DFT results

orthorhombic ordered ZrS$_{1.5}$Se$_{0.5}$ (Pmn2$_1$, no. 31), freestanding sheet, 2-layer slab | HSE06+D3 | cleavage energy E$_{cl}$: 0.24 J/m²
4H-PbI$_2$, freestanding sheet, 3-layer slab | r²SCAN+D3(BJ) | cleavage energy E$_{cl}$: 0.17 J/m²
monoclinic Mo$_3$S$_2$SeTe$_3$ (Cm, no. 8), freestanding sheet, 1 ML | r²SCAN+rVV10 | cleavage energy E$_{cl}$: 0.38 J/m²
triclinic GaSe$_2$ (P$\bar{1}$, no. 2), freestanding sheet, 2-layer slab | r²SCAN+D3(BJ) | cleavage energy E$_{cl}$: 0.31 J/m²
monoclinic Pt$_3$SSe$_2$Te$_3$ (Cm, no. 8), freestanding sheet, 1 ML | r²SCAN+rVV10 | cleavage energy E$_{cl}$: 0.49 J/m²
monoclinic ordered In$_{0.625}$Ga$_{0.375}$Te$_{0.5}$Se$_{0.5}$ (Cm, no. 8), freestanding sheet, 1 ML | rVV10 | cleavage energy E$_{cl}$: 0.40 J/m²
monoclinic Zr$_2$TiPdTe$_8$ (Pm, no. 6), freestanding sheet, 1 ML | r²SCAN+rVV10 | cleavage energy E$_{cl}$: 0.34 J/m²
monoclinic ZrSe$_2$I$_2$ (C2/m, no. 12), freestanding sheet, 3-layer slab | r²SCAN+D3(BJ) | cleavage energy E$_{cl}$: 0.23 J/m²
monoclinic InSiS$_3$ (C2/m, no. 12), freestanding sheet, 2-layer slab | rev-vdW-DF2 | cleavage energy E$_{cl}$: 0.29 J/m²
monoclinic GaS (C2/m, no. 12), freestanding sheet, 3-layer slab | r²SCAN+D3(BJ) | cleavage energy E$_{cl}$: 0.30 J/m²
monoclinic InGa$_2$Te$_3$ (C2/m, no. 12), freestanding sheet, 1 ML | HSE06+D3 | cleavage energy E$_{cl}$: 0.18 J/m²
monoclinic Ge$_2$PtSe$_2$Te$_2$ (C2/m, no. 12), freestanding sheet, 2-layer slab | rVV10 | cleavage energy E$_{cl}$: 0.46 J/m²